Simulation summary

Q: What does DFT (r2SCAN) give for CuAu-ordered Ga0.5Al0.5N (P-4m2)?
A: The direction-averaged hole mass mh (harmonic mean) is 0.550 mₑ.

Q: What does r²SCAN+D3(BJ) give for Y2ScNa3O6 (C2/m) (remark: doubtful)?
A: The direction-averaged hole mass mh (harmonic mean) is 1.127 mₑ.

Task: estimate the TASK result for TiSn2C3 (P63mc).
Answer: direction-averaged hole mass mh (harmonic mean) 0.471 mₑ

Task: estimate the DFT-PBEsol result for KGaSnS4 (I-4).
Answer: direction-averaged hole mass mh (harmonic mean) 1.210 mₑ, isotropic shear modulus μ (Hill approximation) 9.87 GPa, Hill-averaged Young's modulus 25.23 GPa, elastic tensor component C11 42.95 GPa and elastic tensor component C12 10.36 GPa

Task: estimate the DFT (r2SCAN) result for ordered Mo0.75W0.25O3 (Cm) (remark: doubtful).
Answer: direction-averaged hole mass mh (harmonic mean) 1.741 mₑ

Q: What does hybrid DFT (HSE06) give for K2NaH2F (Cmcm)?
A: The direction-averaged hole mass mh (harmonic mean) is 2.606 mₑ.

Task: estimate the r²SCAN-L result for Ag2AlGaSSe3 (P1).
Answer: direction-averaged hole mass mh (harmonic mean) 0.488 mₑ

Task: estimate the SCAN+rVV10 result for PbZnSe2 (I-42d).
Answer: direction-averaged hole mass mh (harmonic mean) 1.020 mₑ

Q: What does DFT (r2SCAN) give for AlB4N5 (R3m)?
A: The direction-averaged hole mass mh (harmonic mean) is 0.928 mₑ.

Q: What does DFT-PBEsol give for Ta2AsPO10 (P-4m2) (remark: doubtful)?
A: The direction-averaged hole mass mh (harmonic mean) is 1.977 mₑ.

Task: estimate the DFT (r2SCAN) result for CsRbTe (F-43m) (remark: doubtful).
Answer: direction-averaged hole mass mh (harmonic mean) 2.245 mₑ

Q: What does optB88-vdW give for Sc2S2Te (Immm)?
A: The direction-averaged hole mass mh (harmonic mean) is 0.277 mₑ.

Q: What does DFT-PBEsol give for BePbZnCdS4 (I-4)?
A: The direction-averaged hole mass mh (harmonic mean) is 0.511 mₑ and the ω_max(Γ) of the simulation cell is 512.1 1/cm.

Q: What does v2-sregTM give for PbHg2ZnTe4 (P3m1)?
A: The direction-averaged hole mass mh (harmonic mean) is 0.216 mₑ.

Task: estimate the vdW-DF3-opt2 result for Cd4S2SeTe (I-42m).
Answer: direction-averaged hole mass mh (harmonic mean) 0.153 mₑ

Task: estimate the DFT-PBEsol result for Fr2NbSeI5 (I4mm).
Answer: direction-averaged hole mass mh (harmonic mean) 0.772 mₑ, isotropic shear modulus μ (Hill approximation) 5.67 GPa, Hill-averaged Young's modulus 14.53 GPa, elastic tensor component C11 22.60 GPa and elastic tensor component C12 4.20 GPa

Task: estimate the vdW-DF2 result for AgCdIrH6 (F-43m).
Answer: direction-averaged hole mass mh (harmonic mean) 1.221 mₑ, elastic tensor component C11 81.76 GPa, elastic tensor component C12 50.90 GPa and elastic tensor component C44 -2.27 GPa

Q: What does DFT-PBEsol give for Al2S2Te (I41md)?
A: The direction-averaged hole mass mh (harmonic mean) is 1.709 mₑ, the isotropic shear modulus μ (Hill approximation) is 20.05 GPa, the Hill-averaged Young's modulus is 48.51 GPa, the elastic tensor component C11 is 60.54 GPa, the elastic tensor component C12 is 9.23 GPa and the elastic tensor component C13 is 14.98 GPa.

Q: What does mBEEF give for Y2O2ClI (P4mm)?
A: The direction-averaged hole mass mh (harmonic mean) is 0.781 mₑ.

Task: estimate the DFT (LDA) result for CaGaAlSe4 (Cmcm).
Answer: direction-averaged hole mass mh (harmonic mean) 1.052 mₑ

Q: What does r²SCAN+SOC give for FrBiBr6 (R-3) (remark: doubtful)?
A: The direction-averaged hole mass mh (harmonic mean) is 0.930 mₑ.

Q: What does r²SCAN+D3(BJ) give for MgAsSe3 (R-3) (remark: doubtful)?
A: The direction-averaged hole mass mh (harmonic mean) is 0.895 mₑ.

Q: What does DFT (r2SCAN) give for SnZnS2 (P63mc)?
A: The direction-averaged hole mass mh (harmonic mean) is 0.512 mₑ.

Task: estimate the DFT (r2SCAN) result for SnPb4SeTe4 (C2/m) (remark: doubtful).
Answer: direction-averaged hole mass mh (harmonic mean) 0.121 mₑ